We ran RS-DDH on a phosphorus dopant on a sulfur site (site 2 of 2) in CsScS2 (R3m) (1 in 14) and found that its calculated gap between the highest occupied and lowest unoccupied levels is 1.342 eV, its total spin magnetic moment of the cell is 1 μB and its max. atomic spin moment m_s is 0.300 μB.

We ran DFT (r2SCAN) on Zr2AuAg(110) (P4/mmm) (6.5 Å film) and found that its electronic density of states near the Fermi level (within about 0.2 eV) is 0.981 states/eV per atom.